{"compound": "adsorbate-free Al (111) facet", "system": "Cl atom (bonded to Mo) of intact adsorbed MoCl5, adsorbed at an areal density of 0.91/nm²", "method": "r2SCAN ΔSCF on r2SCAN+rVV10 geometries", "remark": "not checked against measurements; may be in another magnetic state", "Cl 2p3/2 BE shift, initial-state part (adsorbate-free surface WF added, reference: Cl bonded to H in gas-phase HCl) [eV]": -1.69}